Calculated properties

Calculations on tetragonal PbMgSSe (space group P-4m2) with r2SCAN yield a harmonic mean of the directional hole effective masses of 0.527 mₑ. With r2SCAN+rVV10, we obtain for monoclinic TlK2InCl4 (space group P2/m) (remark: doubtful) a harmonic mean of the directional hole effective masses of 2.759 mₑ. With r2SCAN, we obtain for hexagonal KCaP (space group P-62m) (remark: doubtful) a harmonic mean of the directional hole effective masses of 1.131 mₑ. With PBEsol, we obtain for NaAcPb2SeS3 (space group Immm) a harmonic mean of the directional hole effective masses of 0.147 mₑ, a Hill shear modulus of 26.24 GPa, an E_Hill of 67.42 GPa, a highest Γ-point phonon frequency of the simulation cell of 219.7 1/cm, a ΔH_mix relative to NaAcPb2S4 (I4/mmm) and NaAcPb2Se4 (I4/mmm) of 12.62 meV/atom and a Voigt-Reuss-Hill Poisson ratio ν_VRH of 0.285. With r2SCAN+D3(BJ), we obtain for cubic NaLi3HfS4 (space group P-43m) a harmonic mean of the directional hole effective masses of 1.938 mₑ and a highest Γ-point phonon frequency of the simulation cell of 457.4 1/cm. With r2SCAN, we obtain for orthorhombic Sc4S3O4 (space group Amm2) a harmonic mean of the directional hole effective masses of 0.675 mₑ. Calculations on tetragonal ordered Cd0.6Zn0.4Se0.2Te0.8 (space group I-4m2) with LDA yield a harmonic mean of the directional hole effective masses of 0.158 mₑ, a Hill shear modulus of 16.48 GPa, an E_Hill of 45.12 GPa, an elastic stiffness coefficient c11 of 85.14 GPa and an elastic stiffness coefficient c12 of 36.80 GPa. With GFN1-xTB (tight binding), we obtain for tetragonal B5N4As (space group I-4) a harmonic mean of the directional hole effective masses of 0.807 mₑ, a Hill shear modulus of 247.8 GPa, an E_Hill of 581.5 GPa, an elastic stiffness coefficient c11 of 603.5 GPa and an elastic stiffness coefficient c12 of 114.5 GPa. Calculations on rhombohedral MnHfBr6 (space group R-3) with r2SCAN (remark: doubtful) yield a harmonic mean of the directional hole effective masses of 1.198 mₑ. Calculations on Na2AcLuTe4 (space group P2/m) with rMS-RPBEl yield a harmonic mean of the directional hole effective masses of 0.420 mₑ. With mTASK, we obtain for tetragonal Sr2CdSe2F2 (space group P-4m2) (remark: doubtful) a harmonic mean of the directional hole effective masses of 0.956 mₑ. Calculations on Sr2SbI (space group R-3m) with revTPSS yield a harmonic mean of the directional hole effective masses of 0.516 mₑ. With r2SCAN, we obtain for Ag2HgSiS4 (space group Pmn21) a harmonic mean of the directional hole effective masses of 0.870 mₑ. With r2SCAN+D3(BJ), we obtain for Hf2ZrSe4S2 (space group Cm) a harmonic mean of the directional hole effective masses of 0.735 mₑ. With TASK, we obtain for orthorhombic Al2PTaO8 (space group Cmmm) a harmonic mean of the directional hole effective masses of 1.855 mₑ. Calculations on rhombohedral LiInS2 (space group R-3m) with PBEsol+D3 (remark: doubtful) yield a harmonic mean of the directional hole effective masses of 0.671 mₑ. Calculations on tetragonal YScAl2N4 (space group P4mm) with r2SCAN yield a harmonic mean of the directional hole effective masses of 0.388 mₑ. Calculations on monoclinic Ge2PtS6 (space group C2/m) with r2SCAN+rVV10 (remark: doubtful) yield a harmonic mean of the directional hole effective masses of 0.635 mₑ. With PBEsol, we obtain for tetragonal BaGa2Se4 (space group I4/m) (remark: doubtful) a harmonic mean of the directional hole effective masses of 0.659 mₑ. Calculations on monoclinic ordered Mg0.2Cd0.2Zn0.6S0.2Se0.8 (space group Cm) with PBEsol yield a harmonic mean of the directional hole effective masses of 0.304 mₑ, a Hill shear modulus of 22.59 GPa, an E_Hill of 60.24 GPa, a highest Γ-point phonon frequency of the simulation cell of 316.6 1/cm, a ΔH_mix relative to Mg2Zn3SSe4 (Cm) and Cd2Zn3SSe4 (Cm) of 5.721 meV/atom and a Voigt-Reuss-Hill Poisson ratio ν_VRH of 0.333. With LDA, we obtain for SrAg2Te2 (space group P-3m1) a harmonic mean of the directional hole effective masses of 0.169 mₑ. Calculations on monoclinic MgZn5S2Te4 (space group Cm) with PBEsol (remark: doubtful) yield a harmonic mean of the directional hole effective masses of 0.248 mₑ. Calculations on monoclinic ordered Sc0.25Ga0.5Al0.25N (space group P2/m) with TASK (remark: doubtful) yield a harmonic mean of the directional hole effective masses of 0.601 mₑ. Calculations on K2In2Si3GeO12 (space group P1) with r2SCAN (remark: doubtful: two programs disagree under PBEsol) yield a harmonic mean of the directional hole effective masses of 3.310 mₑ.